Simulation summary

formula  space group  system  functional  remark  result
Ag1 Cu2 P1 S4  Pmn2_1  N_S, site 2a at 0 0.13 0.59  r2SCAN with HSE06 band edges  further charges may be stable  unpaired-spin count for q = 0 1; unpaired-spin count for q = -1 0.00
Ba2 Nb2 O7  Cmc2_1  N_O, site 4a at 0 0.15 0.98  r2SCAN with HSE06 band edges  -  unpaired-spin count for q = +3 2; unpaired-spin count for q = +2 1; unpaired-spin count for q = +1 0.00; unpaired-spin count for q = 0 1; unpaired-spin count for q = -1 0.00
As1 Be1 P1 Sn1  I2_12_12_1  Sb_Sn  r2SCAN with HSE06 band edges  further charges may be stable  unpaired-spin count for q = +1 0.00; unpaired-spin count for q = 0 1
olivine-type Mg2SiS4  -  N_S, site 4c at 0.07 0.25 0.74  r2SCAN with HSE06 band edges  further charges may be stable  unpaired-spin count for q = +1 0.00; unpaired-spin count for q = 0 1; unpaired-spin count for q = -1 0.00
Ba1 Ge2 O5  Cmce  As_Ge, site 8f at 0 0.17 0.82  r2SCAN with HSE06 band edges  -  unpaired-spin count for q = +1 0.00; unpaired-spin count for q = 0 1; unpaired-spin count for q = -1 0.00
Ag1 La3 Se7 Si1  P6_3  Ag_La  r2SCAN with HSE06 band edges  -  unpaired-spin count for q = 0 0.00; unpaired-spin count for q = -1 1; unpaired-spin count for q = -2 0.00
ordered Ga0.25Al0.75N  P-43m  Al_i  r2SCAN with HSE06 band edges  -  unpaired-spin count for q = +3 0.00; unpaired-spin count for q = +2 1
β-Si3N4  P6_3/m  Na_Si  r2SCAN with HSE06 band edges  -  unpaired-spin count for q = +3 0.00; unpaired-spin count for q = +1 0.00; unpaired-spin count for q = 0 3; unpaired-spin count for q = -1 2; unpaired-spin count for q = -2 1; unpaired-spin count for q = -3 0.00
3R-MoSe2  R3m  Se_Mo  r2SCAN+rVV10 with HSE06 band edges  -  unpaired-spin count for q = +1 1; unpaired-spin count for q = 0 0.00; unpaired-spin count for q = -1 1; unpaired-spin count for q = -2 0.00
Au1 P1 S4  P-1  Cl_S, site 2i at 0.33 0.97 0.83  r2SCAN+rVV10 with HSE06 band edges  -  unpaired-spin count for q = +1 0.00; unpaired-spin count for q = 0 1; unpaired-spin count for q = -1 0.00
galena (PbS)  Fm-3m  Cr_i  r2SCAN+rVV10 with HSE06 band edges  further charges may be stable  unpaired-spin count for q = +3 3; unpaired-spin count for q = +2 4; unpaired-spin count for q = +1 5
ordered Hg0.5Zn0.5S  Pmn2_1  S_i  r2SCAN with HSE06 band edges  -  unpaired-spin count for q = +2 0.00; unpaired-spin count for q = +1 1; unpaired-spin count for q = 0 0.00
Ag1 Al1 Cd2 O4  I-42m  V_Cd  r2SCAN with HSE06 band edges  further charges may be stable  unpaired-spin count for q = -1 1; unpaired-spin count for q = -2 0.00
beta-V2O5  -  N_O, site 2e at 0.44 0.25 0.32  r2SCAN+rVV10 with HSE06 band edges  further charges may be stable  unpaired-spin count for q = +3 0.00; unpaired-spin count for q = +2 1; unpaired-spin count for q = -1 0.00
ordered GeSe0.75S0.25  P-1  Eu_Ge, site 2i at 0.24 0.87 0.38  r2SCAN+rVV10 with HSE06 band edges  -  unpaired-spin count for q = 0 7
H4 Rb2 Zn1  Pnma  V_H, site 4c at 0.46 0.25 0.59  r2SCAN with HSE06 band edges  -  unpaired-spin count for q = +1 0.00; unpaired-spin count for q = 0 1; unpaired-spin count for q = -1 0.00
Ag2GeS3  Cmc21  S on Ge's site  r2SCAN with HSE06 band edges  further charges may be stable  unpaired-spin count for q = 0 0.00; unpaired-spin count for q = -1 1; unpaired-spin count for q = -2 0.00
ordered In0.25Al0.75P  P-43m  P_Al  r2SCAN with HSE06 band edges  -  unpaired-spin count for q = +2 0.00; unpaired-spin count for q = +1 1; unpaired-spin count for q = 0 0.00; unpaired-spin count for q = -1 1
half-Heusler TiPtGe  -  V_Ti  r2SCAN with HSE06 band edges  -  unpaired-spin count for q = +2 0.00; unpaired-spin count for q = +1 1; unpaired-spin count for q = 0 0.00; unpaired-spin count for q = -1 1; unpaired-spin count for q = -2 2; unpaired-spin count for q = -3 1
F2 Sr2 Te1  I4/mmm  V_Sr  r2SCAN with HSE06 band edges  further charges may be stable  unpaired-spin count for q = -1 1; unpaired-spin count for q = -2 0.00
Ca1 Cu1 Se2 Te1 Y1  Cmcm  V_Se  r2SCAN+rVV10 with HSE06 band edges  further charges may be stable  unpaired-spin count for q = +2 0.00; unpaired-spin count for q = +1 1; unpaired-spin count for q = 0 0.00
pyrochlore Sc2Si2O7  Fd-3m  Ce_Sc  r2SCAN with HSE06 band edges  -  unpaired-spin count for q = +1 0.00; unpaired-spin count for q = 0 1
vacancy-ordered double perovskite Cs2TeI6  -  Sr_Cs  r2SCAN+rVV10 with HSE06 band edges  further charges may be stable  unpaired-spin count for q = +1 0.00; unpaired-spin count for q = 0 1
Sr2GaNbO6  I4/m  Li on Sr's site  r2SCAN with HSE06 band edges  further charges may be stable  unpaired-spin count for q = +1 0.00; unpaired-spin count for q = 0 1; unpaired-spin count for q = -1 0.00